First-principles data

LAK ΔSCF on r2SCAN geometries gives an In atom (with a share of the trapped electrons; neighbours O at 2.07, 2.17 and 2.24 Å; nearest metal In at 2.91 Å; 1.82 Å from the defect) at an O vacancy (charge 0; the missing O was bonded to 2 In, 1 Ga and 1 Zn; nearest metals In at 1.8 Å, In at 1.9 Å, Ga at 2.2 Å, Zn at 2.5 Å and Ga at 3.6 Å) in a-InGaZnO (In:Ga:Zn = 1:3:2) (remark: not checked against measurements; a learned potential made the glass) a core-electron binding energy shift ΔCEBE of In 3d from the In mean in the defect-free film of -0.39 eV.
PBE0-D3(BJ) gives gaseous AlMe3(PMe3) an electric dipole moment of 5.34 D, an orbital energy of the HOMO of -6.70 eV, a theoretical HOMO-LUMO separation of 6.22 eV, a zero-point vibrational correction of 578.7 kJ/mol, a S°(298 K) of 513 J/(mol K) and a harmonic wavenumber of the strongest infrared band of 708 cm^-1.
r2SCAN+rVV10 predicts that ZnEt2 adsorbed on amorphous InGaZnO4 with 6.9 OH per nm² (coverage 0.43 per nm², intact) (remark: one small patch, and a learned potential made the glass; the surface is metastable, as it has a lower form) has a length of the shortest adsorbate-to-surface Zn-O bond of 2.13 angstrom and a largest change in d(Zn–C) from the free to the adsorbed molecule of 0.045 angstrom.
rev-vdW-DF2 gives *AlI2 → *AlI + *I on the Al/Sc-terminated Al3Sc(111) facet (remark: this method missed its lab check) an activation energy from the adsorbed reactant of 0.08 eV.
ωB97M-V//ωB97X-D3(BJ) predicts that the gas-phase dissociation Mo(tBu)Cl5⁺ (rearranged) → Mo(tBu)Cl4⁺ (as loosely held pieces) + Cl (remark: not checked against measurements; far from the other functionals) has a fragmentation energy at 0 K of 1.89 eV.
PBE0-D3(BJ) on r2SCAN+rVV10 geometries gives the reaction Si-O + HF → Si-F + H-O of one molecule with one Si-O bond in BPSG dielectric containing three boron and two phosphorus atoms per 14 silicon atoms (represented by Si28B6P4O75) (breaking one 1.63 Å bond, chosen for its low saddle-point energy, between an attacked Si with 4 O ligands and a leaving O linking 2 Si at an angle of 126°) (remark: barely checked against measurements; the glass is a bond-switching model; probably about 0.2 eV too low, to judge by coupled cluster on molecules; the highest of 2 saddles) a transition-state energy relative to the gas-phase molecule and pristine glass of 0.68 eV and a ΔE‡ relative to the molecule's lowest minimum beside the bond of 0.85 eV.
r2SCAN+rVV10 gives lone cobalt adatom on suspended monolayer 1H-MoSe2 with one oxygen dopant replacing an Se atom of the upper face (adsorption site on approach from below) (remark: this method missed its lab check) a height above the mid-plane of the sheet of -2.59 angstrom.
DFT (r2SCAN) predicts that monoclinic P21/c ZrO2 (epitaxially strained to the (011) plane of the polar phase at -3% biaxial strain, in its own lowest-energy orientation) (remark: not checked against measurements) has a shortest axis of the pseudocubic unit cell of 5.127 angstrom, a pseudocubic lattice parameter b_pc, with a_pc ≤ b_pc ≤ c_pc of 5.185 angstrom and a longest pseudocubic lattice parameter of 5.416 angstrom.
r2SCAN+rVV10 gives 2H-WS2 (P63/mmc) with 6.25% of the S atoms replaced by As (2.3×10²¹ cm⁻³) (bulk layered crystal, periodic array of neutral dopants, at the undoped r2SCAN+rVV10 lattice, site symmetry 3m) (remark: not checked against measurements) a mean nearest-neighbour distance of arsenic of 2.535 angstrom, a shift of As away from its nominal lattice site of 0.19 angstrom and a ⟨d_NN⟩ of the replaced atom in the pure host of 2.409 angstrom.
RPBE//r2SCAN+rVV10 gives the reaction La* + SnCl4(g) → [1 Sn in La's place, with 1 Cl adsorbed]* + LaCl3(g) at a top La atom (originally bonded to 6 O) on clean h-La2O3(0001) (cell area 1.20 nm²) (remark: not checked against measurements) a conversion energy ΔE_conv of 0.67 eV.
r2SCAN+rVV10 gives Y-doped wurtzite GaN with Y on 33.3% of cation sites ((0001) film, biaxial strain ε = +1%, one quasi-random cation arrangement in a Ga32Y16N48 cell) (remark: not checked against measurements) a k_t² of 12.5 %.
r2SCAN on r2SCAN+rVV10 geometries gives an N atom (bonded to N, and to Si and Co of the surface) of intact adsorbed N2O on bare CoSi2(111), ending in a Si-Co-Si trilayer (coverage 0.91 per nm²) (remark: at best metastable, as a reacted form is lower) a Q_Bader of N (ground state) of -0.86 e, a QTAIM charge of N in the presence of the core hole, including the hole's charge of -1.00 e and a ΔN_Bader of the adsorbate (core-hole state minus ground state, overestimates charge transfer) of 0.79.
LAK + Boltzmann transport with a constant mean free path gives Ca6Cu2Sn7 [C2/m] (r2SCAN structure, axes b < c < a) (remark: the same calculation in r2SCAN missed its lab check; so anisotropic that a polycrystal's value can lie far from the mean) a Hall carrier density at 295 K from the absolute value of the average Hall coefficient of 0.573 ×10²² cm⁻³ and a μ_H/λ at 295 K (mean free path λ in nm) of 3.66 cm² V⁻¹ s⁻¹.
DFT-PBEsol gives interstitial N in Cu [Fm-3m] (remark: not checked against measurements) a formation energy relative to the most stable N site of 0.00 eV.
CCSD(T)//ωB97X-D3(BJ) predicts that gaseous CdS (name: cadmium monosulfide) (remark: not checked against measurements) has a vertical ionisation energy (VIE) of 8.37 eV, an adiabatic ionisation energy of 8.31 eV, a vertical first electron affinity of 2.24 eV, an electron affinity E(optimized neutral) − E(optimized anion) of 2.30 eV and a vertical detachment energy of the anion of 2.32 eV.
B2GP-PLYP-D3(BJ)//ωB97X-D3(BJ) predicts that the reaction SiHFClI(g) + e⁻ → SiFClI⁺(g) + H(g) + 2e⁻ (remark: not checked against measurements) has a thermodynamic threshold energy at 0 K of 11.54 eV.